DFT results

transition-state theory on optB88-vdW//r2SCAN+rVV10 (no better than guessing on published processes) run on bare Mo(110) versus amorphous SiO2 with 4.1 Si-CH3 per nm², initial uptake of MoCl5 after the inhibitor aniline (100 Pa; a full layer wherever it stays), precursor at 10 Pa (remark: r2SCAN+rVV10 missed its lab check on sticking probabilities; first steps on ideal surfaces, not a film's selectivity; one patch of a glass that a learned potential made; the limits are for a further step that takes 1 s or no time; the slab may have a lower form; this approach missed its lab check on selectivity; uptake on methylated SiO2 is rough) finished: lower limit of log10 of the uptake rate on Mo(110) over that on methylated SiO2 (250 °C) = 17.0, lower limit of log10 of the uptake rate on Mo(110) over that on methylated SiO2 (400 °C) = 13.0, lower limit of log10 of the uptake rate on Mo(110) over that on methylated SiO2 (550 °C) = 10.6, upper limit of log10 of the uptake rate on Mo(110) over that on methylated SiO2 (250 °C) = 20.6, upper limit of log10 of the uptake rate on Mo(110) over that on methylated SiO2 (400 °C) = 17.2, upper limit of log10 of the uptake rate on Mo(110) over that on methylated SiO2 (550 °C) = 13.0